Relaxed structures from a DFT study of the reaction O-InMe2* + glycol → O-InMe(OCH2CH2OH)* + CH4 (co-reactant's ligand exchange; following O-H* + InMe3 → O-InMe2* + CH4; the grafted In is bonded to one O and one OH of the surface) on α-cristobalite SiO2(101) with 4.9 single silanols per nm²

They can include metastable forms, forms that only their symmetry keeps from distorting, and reference structures, such as a clean host or a free molecule. Many lattices were held, and may come from another functional. Learned potentials proposed many of the starting structures, and made any amorphous part.

A slab (3 C, 23 H, 1 In, 66 O and 32 Si atoms), relaxed in r2SCAN+rVV10 with the first 40 atoms held:
125
Lattice="12.8567 0 0 -2.0524 12.6918 0 0 0 25" pbc="T T F"
H 7.08 2.814 6
H 3.353 5.987 6
H -0.375 9.16 6
H 8.755 12.333 6
H 1.73 0.184 6.474
H 10.859 3.357 6.474
H 7.132 6.53 6.474
H 3.405 9.703 6.474
O 5.86 1.102 7.332
O 2.133 4.275 7.332
O 11.262 7.448 7.332
O 7.535 10.621 7.332
Si 6.589 2.542 7.355
Si 2.862 5.715 7.355
Si -0.866 8.888 7.355
Si 8.264 12.061 7.355
Si 2.254 0.294 7.843
O 9.266 0.518 7.774
Si 11.383 3.467 7.843
O 5.539 3.691 7.774
Si 7.656 6.64 7.843
O 1.812 6.864 7.774
Si 3.929 9.813 7.843
O 10.942 10.037 7.774
O 0 2.816 7.898
O 9.129 5.989 7.898
O 5.402 9.162 7.898
O 1.675 12.335 7.898
Si 5.232 0.017 8.345
O 2.383 1.84 8.29
Si 1.505 3.19 8.345
O 11.512 5.013 8.29
Si 10.634 6.363 8.345
O 7.785 8.186 8.29
Si 6.907 9.536 8.345
O 4.058 11.358 8.29
O 7.806 2.577 8.414
O 4.078 5.75 8.414
O 0.351 8.923 8.414
O 9.48 12.096 8.414
Si 9.108 1.722 8.849
O 10.41 2.676 8.865
Si 5.376 4.891 8.858
O 6.68 5.847 8.866
Si 1.646 8.066 8.853
O 2.957 9.012 8.868
Si 10.781 11.239 8.851
O -0.773 12.194 8.866
O 5.293 0.639 9.832
O 1.551 3.838 9.819
O 10.646 7.012 9.824
O 6.908 10.14 9.844
O 1.381 7.509 10.344
O 8.935 1.151 10.351
O 5.183 4.308 10.354
O 10.583 10.672 10.35
O 0.125 2.124 11.193
O 9.194 5.334 11.219
O 1.839 11.594 11.214
Si 4.622 0.341 11.265
Si 0.891 3.551 11.255
Si 9.997 6.741 11.271
Si 6.29 9.895 11.313
O 5.504 8.486 11.351
O 3.574 1.529 11.584
O -0.148 4.732 11.606
O 8.984 7.937 11.665
O 5.287 11.118 11.668
Si 9.443 1.379 11.871
Si 5.655 4.493 11.895
Si 1.916 7.654 11.865
Si -1.733 10.861 11.867
O 3.381 6.993 11.954
O -0.269 10.225 12.044
O 10.908 0.752 12.116
O 7.14 3.891 12.115
O 9.547 2.941 12.26
O 5.75 6.047 12.311
O 2.074 9.195 12.329
O -1.617 12.424 12.271
O 5.773 0.392 12.416
Si 12.459 1.111 12.352
O 2.051 3.545 12.383
Si 8.677 4.301 12.362
O 11.167 6.728 12.385
Si 4.877 7.409 12.409
O 7.49 9.966 12.4
Si 1.27 10.607 12.392
Si 3.359 2.655 12.73
O 8.395 0.601 12.828
O 4.631 3.648 12.829
Si -0.377 5.857 12.751
O 0.895 6.85 12.836
Si 8.81 9.104 12.771
O 10.082 10.091 12.837
Si 5.086 12.291 12.756
O -0.177 1.833 13.802
O 8.868 5.001 13.822
O 1.469 11.346 13.797
O 4.992 7.964 13.903
H 3.177 0.925 14.109
H 0.732 1.806 14.138
O 3.027 1.883 14.133
H 9.775 5.019 14.159
O -0.728 5.125 14.163
O 4.836 11.657 14.249
H -0.442 4.207 14.258
H 8.428 7.531 14.316
O 8.562 8.485 14.262
H 4.351 8.509 14.434
H 5.5 11.013 14.683
H 7.128 9.642 15.01
In 2.869 11.292 15.288
O 6.436 10.084 15.533
O 3.637 9.423 15.647
H 6.004 8.11 15.988
H 5.084 1.056 16.37
C 5.923 9.098 16.448
C 4.609 0.143 16.732
H 3.539 0.319 16.843
C 4.481 9.398 16.791
H 4.447 10.355 17.34
H 6.519 9.118 17.37
H 4.142 8.622 17.493
H 2.984 12.56 17.696

A slab (3 C, 23 H, 1 In, 66 O and 32 Si atoms), relaxed in r2SCAN+rVV10 with the first 40 atoms held:
125
Lattice="12.8567 0 0 -2.0524 12.6918 0 0 0 25" pbc="T T F"
H 7.08 2.814 6
H 3.353 5.987 6
H -0.375 9.16 6
H 8.755 12.333 6
H 1.73 0.184 6.474
H 10.859 3.357 6.474
H 7.132 6.53 6.474
H 3.405 9.703 6.474
O 5.86 1.102 7.332
O 2.133 4.275 7.332
O 11.262 7.448 7.332
O 7.535 10.621 7.332
Si 6.589 2.542 7.355
Si 2.862 5.715 7.355
Si -0.866 8.888 7.355
Si 8.264 12.061 7.355
Si 2.254 0.294 7.843
O 9.266 0.518 7.774
Si 11.383 3.467 7.843
O 5.539 3.691 7.774
Si 7.656 6.64 7.843
O 1.812 6.864 7.774
Si 3.929 9.813 7.843
O 10.942 10.037 7.774
O 0 2.816 7.898
O 9.129 5.989 7.898
O 5.402 9.162 7.898
O 1.675 12.335 7.898
Si 5.232 0.017 8.345
O 2.383 1.84 8.29
Si 1.505 3.19 8.345
O 11.512 5.013 8.29
Si 10.634 6.363 8.345
O 7.785 8.186 8.29
Si 6.907 9.536 8.345
O 4.058 11.358 8.29
O 7.806 2.577 8.414
O 4.078 5.75 8.414
O 0.351 8.923 8.414
O 9.48 12.096 8.414
Si 9.109 1.72 8.855
O 10.408 2.678 8.865
Si 5.379 4.894 8.853
O 6.68 5.85 8.864
Si 1.651 8.066 8.854
O 2.955 9.02 8.865
Si 10.776 11.237 8.851
O -0.775 12.19 8.867
O 5.228 0.636 9.839
O 1.525 3.837 9.82
O 10.663 7.014 9.819
O 6.936 10.185 9.821
O 1.463 7.482 10.349
O 10.53 10.652 10.335
O 8.949 1.151 10.364
O 5.194 4.328 10.354
O 0.097 2.154 11.243
O 9.197 5.345 11.213
O 5.441 8.543 11.218
Si 4.55 0.429 11.292
Si 0.86 3.587 11.263
Si 9.981 6.763 11.252
Si 6.253 9.943 11.253
O 1.709 11.713 11.313
O 3.581 1.675 11.62
O -0.177 4.785 11.587
O 8.952 7.963 11.583
O 5.25 11.166 11.584
Si 9.421 1.379 11.9
Si 5.664 4.557 11.888
Si 1.924 7.712 11.887
Si 11.05 10.834 11.858
O -0.347 10.184 12.02
O 7.135 3.946 12.145
O 3.399 7.102 12.147
O 10.887 0.779 12.195
O 5.793 6.131 12.247
O -1.671 12.397 12.243
O 9.513 2.945 12.276
O 2.042 9.273 12.259
O 5.742 0.453 12.403
Si 12.456 1.109 12.388
O 2.011 3.634 12.393
Si 8.682 4.325 12.37
O 11.134 6.777 12.388
Si 4.942 7.497 12.361
O 7.402 9.948 12.395
Si 1.164 10.635 12.419
Si -0.398 5.912 12.732
Si 8.725 9.077 12.739
Si 5.024 12.305 12.706
O 8.352 0.59 12.834
Si 3.342 2.789 12.786
O 4.609 3.8 12.844
O 0.872 6.909 12.826
O 9.997 10.069 12.833
O -0.096 1.769 13.85
O 8.921 5.04 13.819
O 5.191 8.203 13.818
O 1.265 11.231 13.887
H 0.848 1.817 14.081
H 9.832 4.996 14.15
H 6.1 8.136 14.148
O 8.368 8.337 14.149
O 4.716 11.54 14.144
O 2.994 2.12 14.205
O -0.753 5.191 14.152
H 5.105 10.657 14.235
H -0.344 4.335 14.326
H 8.704 7.439 14.268
H 3.677 1.56 14.713
In 2.62 11.394 15.416
O 4.552 0.751 15.717
H 0.042 11.587 15.689
H 3.682 8.959 15.872
H 1.848 0.944 16.188
C 3.524 9.815 16.529
O 0.505 11.708 16.532
C 2.471 0.412 16.911
C 3.876 0.999 16.934
H 4.483 10.145 16.931
H 3.802 2.081 17.104
H 2.864 9.531 17.348
H 4.434 0.57 17.783
H 2.002 0.466 17.898

A slab (3 C, 23 H, 1 In, 66 O and 32 Si atoms), relaxed in r2SCAN+rVV10 with the first 40 atoms held:
125
Lattice="12.8567 0 0 -2.0524 12.6918 0 0 0 25" pbc="T T F"
H 7.08 2.814 6
H 3.353 5.987 6
H -0.375 9.16 6
H 8.755 12.333 6
H 1.73 0.184 6.474
H 10.859 3.357 6.474
H 7.132 6.53 6.474
H 3.405 9.703 6.474
O 5.86 1.102 7.332
O 2.133 4.275 7.332
O 11.262 7.448 7.332
O 7.535 10.621 7.332
Si 6.589 2.542 7.355
Si 2.862 5.715 7.355
Si -0.866 8.888 7.355
Si 8.264 12.061 7.355
Si 2.254 0.294 7.843
O 9.266 0.518 7.774
Si 11.383 3.467 7.843
O 5.539 3.691 7.774
Si 7.656 6.64 7.843
O 1.812 6.864 7.774
Si 3.929 9.813 7.843
O 10.942 10.037 7.774
O 0 2.816 7.898
O 9.129 5.989 7.898
O 5.402 9.162 7.898
O 1.675 12.335 7.898
Si 5.232 0.017 8.345
O 2.383 1.84 8.29
Si 1.505 3.19 8.345
O 11.512 5.013 8.29
Si 10.634 6.363 8.345
O 7.785 8.186 8.29
Si 6.907 9.536 8.345
O 4.058 11.358 8.29
O 7.806 2.577 8.414
O 4.078 5.75 8.414
O 0.351 8.923 8.414
O 9.48 12.096 8.414
Si 9.101 1.719 8.848
Si 5.382 4.895 8.85
O 10.41 2.668 8.869
O 6.682 5.853 8.863
Si 1.651 8.066 8.855
O 2.955 9.019 8.865
Si 10.777 11.238 8.855
O -0.775 12.191 8.868
O 5.238 0.631 9.841
O 1.534 3.791 9.844
O 10.672 7.012 9.82
O 6.958 10.192 9.815
O 8.858 1.147 10.34
O 5.217 4.333 10.352
O 1.467 7.482 10.35
O 10.541 10.679 10.352
O 9.282 5.284 11.215
O 5.47 8.517 11.176
Si 6.273 9.92 11.239
Si 4.567 0.418 11.296
O 0.111 2.144 11.328
Si 0.91 3.559 11.312
Si 10.019 6.727 11.26
O 1.709 11.71 11.303
O 3.618 1.673 11.637
O -0.117 4.773 11.62
O 8.96 7.899 11.605
O 5.254 11.126 11.574
Si 9.389 1.319 11.856
Si 5.707 4.561 11.879
Si 1.947 7.714 11.882
Si 11.051 10.826 11.883
O 10.852 0.657 11.995
O -0.338 10.195 12.037
O 7.18 3.945 12.124
O 3.426 7.102 12.125
O 5.834 6.135 12.246
O 9.532 2.87 12.281
Si 4.97 7.492 12.336
O 2.059 9.275 12.251
O -1.71 12.376 12.349
O 5.757 0.41 12.411
Si 12.37 1.07 12.375
O 2.058 3.597 12.442
Si 8.734 4.274 12.367
O 11.177 6.765 12.388
O 7.419 9.912 12.383
Si 1.181 10.638 12.42
Si -0.352 5.91 12.749
Si 8.732 9.032 12.74
Si 5.029 12.249 12.711
O 8.362 0.53 12.837
Si 3.411 2.775 12.823
O 4.658 3.816 12.835
O 0.911 6.914 12.84
O 10.008 10.019 12.835
O 12.463 1.799 13.834
O 8.98 4.978 13.82
O 5.212 8.232 13.78
O 1.306 11.233 13.885
H 9.897 4.956 14.136
H 6.114 8.147 14.128
O 4.739 11.447 14.133
O -0.709 5.2 14.175
O 8.363 8.314 14.159
H 5.064 10.532 14.152
O 3.207 2.123 14.265
H 8.705 7.422 14.296
H -0.259 4.368 14.364
H 12.255 1.268 14.606
H 3.916 1.566 14.711
In 2.672 11.327 15.424
H 0.168 11.722 15.561
O 4.764 0.675 15.753
H 3.549 8.803 15.766
H 2.072 1.084 16.092
C 3.441 9.633 16.465
O 0.542 11.793 16.455
C 2.606 0.498 16.843
C 4.051 0.97 16.937
H 4.414 9.868 16.898
H 4.052 2.055 17.107
H 2.748 9.355 17.259
H 4.531 0.499 17.811
H 2.101 0.581 17.81

A slab (3 C, 23 H, 1 In, 66 O and 32 Si atoms), relaxed in r2SCAN+rVV10 with the first 40 atoms held:
125
Lattice="12.8567 0 0 -2.0524 12.6918 0 0 0 25" pbc="T T F"
H 7.08 2.814 6
H 3.353 5.987 6
H -0.375 9.16 6
H 8.755 12.333 6
H 1.73 0.184 6.474
H 10.859 3.357 6.474
H 7.132 6.53 6.474
H 3.405 9.703 6.474
O 5.86 1.102 7.332
O 2.133 4.275 7.332
O 11.262 7.448 7.332
O 7.535 10.621 7.332
Si 6.589 2.542 7.355
Si 2.862 5.715 7.355
Si -0.866 8.888 7.355
Si 8.264 12.061 7.355
Si 2.254 0.294 7.843
O 9.266 0.518 7.774
Si 11.383 3.467 7.843
O 5.539 3.691 7.774
Si 7.656 6.64 7.843
O 1.812 6.864 7.774
Si 3.929 9.813 7.843
O 10.942 10.037 7.774
O 0 2.816 7.898
O 9.129 5.989 7.898
O 5.402 9.162 7.898
O 1.675 12.335 7.898
Si 5.232 0.017 8.345
O 2.383 1.84 8.29
Si 1.505 3.19 8.345
O 11.512 5.013 8.29
Si 10.634 6.363 8.345
O 7.785 8.186 8.29
Si 6.907 9.536 8.345
O 4.058 11.358 8.29
O 7.806 2.577 8.414
O 4.078 5.75 8.414
O 0.351 8.923 8.414
O 9.48 12.096 8.414
Si 9.107 1.72 8.85
Si 10.779 11.239 8.85
O 10.408 2.676 8.867
Si 5.376 4.893 8.861
O 6.683 5.843 8.866
Si 1.65 8.068 8.852
O 2.957 9.017 8.867
O -0.773 12.193 8.866
O 5.29 0.635 9.835
O 1.537 3.833 9.823
O 10.626 6.99 9.835
O 6.957 10.153 9.831
O 8.919 1.133 10.344
O 10.565 10.674 10.346
O 5.16 4.349 10.37
O 1.426 7.514 10.352
O 0.063 2.157 11.203
O 5.514 8.452 11.24
O 1.76 11.638 11.207
Si 4.596 0.357 11.26
Si 0.86 3.567 11.257
O 9.173 5.352 11.293
Si 9.97 6.763 11.292
Si 6.285 9.873 11.264
O 3.586 1.576 11.573
O -0.154 4.772 11.604
O 8.978 7.987 11.65
O 5.251 11.088 11.558
Si 9.395 1.354 11.876
Si 5.624 4.525 11.917
Si 1.912 7.71 11.883
Si 11.075 10.88 11.868
O 10.867 0.747 12.136
O 7.096 3.897 12.12
O 3.378 7.076 12.087
O -0.323 10.234 12.068
O 9.48 2.915 12.257
O 2.032 9.258 12.328
O -1.647 12.448 12.251
O 5.742 0.347 12.42
Si 12.416 1.126 12.355
O 2.013 3.545 12.393
Si 8.634 4.289 12.4
O 5.722 6.075 12.364
O 11.149 6.756 12.401
Si 4.913 7.477 12.406
O 7.418 9.934 12.417
Si 1.207 10.66 12.398
Si 3.336 2.676 12.736
Si 5.05 12.216 12.691
O 8.346 0.539 12.81
O 4.586 3.694 12.849
Si -0.388 5.894 12.75
O 0.871 6.908 12.835
Si 8.772 9.119 12.8
O 10.028 10.133 12.844
O -0.214 1.834 13.811
O 5.136 8.238 13.813
O 1.381 11.401 13.805
O 8.773 4.905 13.892
H 3.163 0.917 14.084
H 0.697 1.81 14.14
O 3.015 1.877 14.125
O 4.819 11.417 14.126
H -0.465 4.234 14.248
H 9.655 5.147 14.2
O -0.674 5.174 14.182
H 5.267 10.555 14.171
O 8.641 8.487 14.283
H 4.382 8.55 14.415
H 7.83 8.001 14.472
H 1.728 8.049 14.812
O 3.353 9.217 15.378
In 2.755 11.207 15.353
C 2.34 8.284 15.696
H 0.292 10.019 15.701
H 5.143 1.122 15.908
H 2.797 7.344 16.036
O 0.927 10.116 16.427
C 5.165 0.24 16.549
C 1.436 8.807 16.79
H 6.144 0.162 17.023
H 0.603 8.126 16.985
H 4.391 0.328 17.311
H 1.994 8.974 17.715

A slab (3 C, 23 H, 1 In, 66 O and 32 Si atoms), relaxed in r2SCAN+rVV10 with the first 40 atoms held:
125
Lattice="12.8567 0 0 -2.0524 12.6918 0 0 0 25" pbc="T T F"
H 7.08 2.814 6
H 3.353 5.987 6
H -0.375 9.16 6
H 8.755 12.333 6
H 1.73 0.184 6.474
H 10.859 3.357 6.474
H 7.132 6.53 6.474
H 3.405 9.703 6.474
O 5.86 1.102 7.332
O 2.133 4.275 7.332
O 11.262 7.448 7.332
O 7.535 10.621 7.332
Si 6.589 2.542 7.355
Si 2.862 5.715 7.355
Si -0.866 8.888 7.355
Si 8.264 12.061 7.355
Si 2.254 0.294 7.843
O 9.266 0.518 7.774
Si 11.383 3.467 7.843
O 5.539 3.691 7.774
Si 7.656 6.64 7.843
O 1.812 6.864 7.774
Si 3.929 9.813 7.843
O 10.942 10.037 7.774
O 0 2.816 7.898
O 9.129 5.989 7.898
O 5.402 9.162 7.898
O 1.675 12.335 7.898
Si 5.232 0.017 8.345
O 2.383 1.84 8.29
Si 1.505 3.19 8.345
O 11.512 5.013 8.29
Si 10.634 6.363 8.345
O 7.785 8.186 8.29
Si 6.907 9.536 8.345
O 4.058 11.358 8.29
O 7.806 2.577 8.414
O 4.078 5.75 8.414
O 0.351 8.923 8.414
O 9.48 12.096 8.414
Si 9.103 1.72 8.847
Si 5.382 4.895 8.845
O 10.41 2.67 8.868
O 6.68 5.855 8.864
Si 1.651 8.063 8.854
O 2.954 9.02 8.866
Si 10.777 11.239 8.857
O -0.772 12.189 8.866
O 5.242 0.648 9.836
O 1.535 3.792 9.843
O 10.684 7.016 9.816
O 6.93 10.18 9.827
O 8.865 1.146 10.339
O 5.221 4.31 10.338
O 1.472 7.449 10.339
O 10.541 10.691 10.358
O 9.294 5.282 11.198
O 5.483 8.5 11.225
O 1.766 11.658 11.248
Si 4.577 0.39 11.285
O 0.171 2.088 11.316
Si 0.919 3.523 11.311
Si 10.038 6.72 11.257
Si 6.288 9.9 11.273
O -0.125 4.716 11.646
O 8.978 7.889 11.606
O 3.596 1.602 11.684
O 5.269 11.097 11.664
Si 9.442 1.324 11.84
Si 5.739 4.528 11.856
Si 1.962 7.657 11.87
Si 11.075 10.825 11.885
O 10.895 0.655 11.955
O -0.312 10.177 11.989
O 7.211 3.908 12.089
O 3.441 7.046 12.112
O 5.861 6.097 12.229
O 2.078 9.221 12.227
O 9.581 2.875 12.26
Si 8.76 4.263 12.346
O 5.769 0.413 12.401
Si 12.401 1.056 12.411
O 2.09 3.592 12.426
O 11.199 6.745 12.381
Si 4.981 7.442 12.355
O 7.451 9.899 12.398
Si 1.212 10.591 12.359
O -1.671 12.362 12.377
Si 8.768 9.018 12.747
Si 5.059 12.292 12.718
O 8.401 0.551 12.829
Si 3.432 2.762 12.813
O 4.702 3.765 12.813
Si -0.348 5.869 12.76
O 0.929 6.861 12.833
O 10.048 9.998 12.836
O 12.359 1.775 13.848
O 8.981 4.968 13.802
O 5.205 8.118 13.828
O 1.356 11.21 13.811
H 9.888 4.925 14.144
O -0.72 5.195 14.197
H 6.116 8.061 14.154
O 8.409 8.293 14.165
O 4.729 11.635 14.22
O 3.228 2.204 14.296
H 8.747 7.397 14.287
H -0.342 4.33 14.399
H 5.277 10.876 14.462
H 0.098 1.617 14.617
H 3.627 1.441 14.847
H 1.896 2.285 15.268
In 2.653 11.33 15.338
H -0.081 12.204 15.819
O 1.169 2.015 15.877
O 3.855 0.422 15.966
H 3.831 9.005 15.982
C 2.58 0.092 16.533
C 3.486 9.833 16.602
C 1.784 1.314 16.954
H 4.318 10.259 17.164
H 2.729 9.477 17.299
H 0.675 12.167 17.436
H 2.436 1.994 17.519
H 0.974 0.987 17.613
